Q: What does LAK on r2SCAN geometries give for an In atom (bonded to 6 O; 2.79 Å from the defect) at an O vacancy holding one H (charge -1; as H on metal; the missing O was bonded to 2 In, 1 Ga and 1 Zn; nearest metals Zn at 1.9 Å, Ga at 2.0 Å, In at 2.6 Å, In at 2.8 Å and Ga at 3.2 Å) in amorphous InGaZnO4 of low density (5.53 g/cm³) (remark: such values missed their lab check, which had only other elements; a learned potential made the glass; metals trap two of the electrons, and in HSE06 such forms are almost never as stable as charge +1)?
A: The ¹¹⁵In C_Q is 212 MHz.